Formula; Symmetry; System; experimental value; Theory; Remark; Result
Sc6Ga2N; Fm-3m; -; -; r2SCAN; -; "νH 0.231; polycrystalline longitudinal sound velocity 6.189 km s⁻¹; speed of sound (shear waves, polycrystal) 3.662 km s⁻¹; elastic-constant Debye temperature TD 454.4 K"
Au2CdPbS3Te; Cm; -; -; PBEsol; -; "νH 0.430; polycrystalline longitudinal sound velocity 3.092 km s⁻¹; speed of sound (shear waves, polycrystal) 1.080 km s⁻¹; elastic-constant Debye temperature TD 122.7 K"
rock-salt LaS; Fm-3m; -; Debye temperature 276 K (NaCl type, calorimetric, from specific heat at helium temperatures); r2SCAN; -; "νH 0.285; polycrystalline longitudinal sound velocity 5.036 km s⁻¹; speed of sound (shear waves, polycrystal) 2.761 km s⁻¹; elastic-constant Debye temperature TD 311.3 K"
double perovskite Ba2MnMoO6; -; -; -; r2SCAN; -; "νH 0.286; polycrystalline longitudinal sound velocity 5.986 km s⁻¹; speed of sound (shear waves, polycrystal) 3.279 km s⁻¹; elastic-constant Debye temperature TD 454.7 K"
RuNi3; Pm-3m; -; -; WC; -; "νH 0.323; polycrystalline longitudinal sound velocity 6.178 km s⁻¹; speed of sound (shear waves, polycrystal) 3.161 km s⁻¹; elastic-constant Debye temperature TD 471.3 K"
cubic Mg2Ge; -; -; Debye temperature 363 K; r2SCAN; -; "νH 0.158; polycrystalline longitudinal sound velocity 6.272 km s⁻¹; speed of sound (shear waves, polycrystal) 3.997 km s⁻¹; elastic-constant Debye temperature TD 471.3 K"
Ti5Ir3; Im-3m; -; -; PBEsol; -; "νH 0.366; polycrystalline longitudinal sound velocity 5.084 km s⁻¹; speed of sound (shear waves, polycrystal) 2.340 km s⁻¹; elastic-constant Debye temperature TD 320.5 K"
VSi; P213; -; -; PBEsol; -; "νH 0.295; polycrystalline longitudinal sound velocity 7.864 km s⁻¹; speed of sound (shear waves, polycrystal) 4.243 km s⁻¹; elastic-constant Debye temperature TD 600.9 K"
Ne; Fm-3m; under 4 GPa pressure; -; HSE06+D3; -; νH 0.348
TiSb; P213; cell parameters taken from ZrSb; -; PBEsol; -; "νH 0.229; polycrystalline longitudinal sound velocity 4.024 km s⁻¹; speed of sound (shear waves, polycrystal) 2.385 km s⁻¹; elastic-constant Debye temperature TD 280.3 K"
IrAu7; Fm-3m; -; -; PBEsol; -; "νH 0.451; polycrystalline longitudinal sound velocity 3.358 km s⁻¹; speed of sound (shear waves, polycrystal) 1.003 km s⁻¹; elastic-constant Debye temperature TD 133.5 K"
ZrMnCoSn; F-43m; -; -; HSE06; -; "νH 0.226; polycrystalline longitudinal sound velocity 6.179 km s⁻¹; speed of sound (shear waves, polycrystal) 3.675 km s⁻¹; elastic-constant Debye temperature TD 491.2 K"
MgZr3N4; Pm-3m; -; -; HSE06; -; "νH 0.217; polycrystalline longitudinal sound velocity 8.743 km s⁻¹; speed of sound (shear waves, polycrystal) 5.254 km s⁻¹; elastic-constant Debye temperature TD 765.8 K"
MgSnBr6; R-3; -; -; HSE06; doubtful: two programs disagree under PBEsol; νH 0.224
Nb6FeRh; Pm-3; -; -; PBEsol; -; "νH 0.322; polycrystalline longitudinal sound velocity 6.029 km s⁻¹; speed of sound (shear waves, polycrystal) 3.089 km s⁻¹; elastic-constant Debye temperature TD 407.1 K"
SrAg4Sn; F-43m; -; -; r2SCAN; -; "νH 0.312; polycrystalline longitudinal sound velocity 3.669 km s⁻¹; speed of sound (shear waves, polycrystal) 1.916 km s⁻¹; elastic-constant Debye temperature TD 229.5 K"